We ran vdW-DF-C09 on a nickel-on-cobalt substitution (Ni_Co) in IrCoCu2Al4 (Cmm2) (1 in 4) (remark: doubtful: it includes the strain energy of another functional's geometry) and found that its substitution energy is 0.30 eV.
We ran r²SCAN on an arsenic-on-phosphorus substitution (As_P) (next to 3 Ta and 3 W) in TaWMoP3 (P3m1) (1 in 12) and found that its substitution energy is 0.96 eV.
We ran PET-OMat-S (machine-learned potential) on a selenium-on-sulfur substitution (Se_S) in rock-salt MnS (1 in 16) (remark: not the ground state) and found that its substitution energy is 0.49 eV.
We ran PET-OMat-S (machine-learned potential) on As substituting for C in Si5C (I-4m2) (1 in 5) and found that its substitution energy is -1.77 eV.